Compound, Symmetry, Method, Average volume per atom [Å3/atom]
SrAl2Si2, P-3m1, DFT-r2SCAN, 22.6
Fe3GaO6, P3, DFT-HSE06, 10.0
ScInS2, P21/m, r2SCAN+rVV10, 23.4
Ta3CoB3, Cmcm, DFT-r2SCAN, 11.0